ωB97M-V//r2SCAN+rVV10 run on methylated amorphous SiO2 as a model for SiOCH, with 2.8 Si–CH3 nm⁻² and 1.4 OH nm⁻², reaction O-H* + MoCp2H2 → O-MoH2(C5H5)* + CpH (MoCp2H2 = bis(cyclopentadienyl)dihydridomolybdenum), 1.45 nm² supercell (remark: r2SCAN+rVV10 missed its lab check on barriers; one patch of a glass that a learned potential made; the slab may have a lower form) finished: activation barrier from the adsorbed state = 2.08 eV, energy of the transition state with respect to the separated reactants = 1.13 eV